Compound; Symmetry; Case; Method; Remark; Result; experimental value
Pb5SSeTe3; I4mm; -; PET-MAD-S 1.6 (machine-learned potential); -; volume 32.5 Å³ per atom; -
vanadium tungsten nitride VW2N3; #38; +4.5% shear strain between [010] and [100]; GGA-PBEsol; -; density of states within about 0.2 eV of the Fermi level 0.497 states/eV per atom; -
Cd3SSeTe; #156; -3% biaxial strain in the (11-20) plane, other dimensions held; Stillinger-Weber (force field); -; "energy relative to the unstrained cell 20.48 meV/atom; mean in-plane stress, positive in tension -4.050 GPa"; -
lithium platinum cobalt fluoride LiPtCoF6; #9; -; PBE+U; -; volume 11.9 Å³ per atom; -
Ta2O5; Cmmm; +0.8% biaxial strain in the (001) plane; LDA; -; "hole mass (harmonic mean over directions) 2.133 m_e; energy relative to the unstrained cell 3.042 meV/atom; mean in-plane stress, positive in tension 4.794 GPa"; -
B2NP; #25; -; PBE+D3(BJ); -; "lattice constant a 2.825 Å; lattice constant b 6.742 Å; lattice constant c 5.032 Å; density 2.308 g/cm³; mean distance to the nearest neighbour 1.557 Å"; -
B27 titanium monosilicide; -; -0.5% uniaxial strain along [010]; r²SCAN; -; volume 14.7 Å³ per atom; -
dysprosium nickel boride DyNi12B6; #166; -; GGA-PBE; -; formation energy -0.39 eV per atom; -
HfMo2CN2; #139; -; SCAN; -; density of states within about 0.2 eV of the Fermi level 0.515 states/eV per atom; -
Nb-Cu compound NbCu; #123; -; PET-OMAD-S (machine-learned potential); -; bulk modulus 164 GPa; -
AlGaNAs; #156; on the lattice of GaAlNP; r²SCAN; "doubtful: differences from other cells or methods may come from unequal k-meshes, smearings or other settings; without LO-TO splitting"; highest zone-center phonon 722 cm⁻¹; -
CdGa2S4; Fd-3m; on the lattice of CdIn2S4; HSE; -; calculated smallest direct gap 1.751 eV; unstrained CdGa2S4 (thiogallate, I-4): smallest direct gap = 3.25 eV (300 K, forbidden transition, optical)
hafnium zirconium nitride HfZrN2; #99; +2% biaxial strain in the (001) plane, other dimensions held; GGA-PBEsol; doubtful; "density of states within about 0.4 eV of the Fermi level 0.320 states/eV per atom; energy relative to the unstrained cell 18.96 meV/atom"; -
Tl2CO3; C2/m; +4.5% biaxial strain in the (010) plane; r²SCAN; -; electron effective mass 0.84 electron masses; -
Pb2SeTe; #12; R-3m order; GFN1-xTB (tight binding); -; energy relative to the C2/m order -3.278 meV/atom; -
ReRu4Ir3; P3m1; -3% biaxial strain in the (11-20) plane; GGA-PBEsol; -; volume 13.3 Å³ per atom; -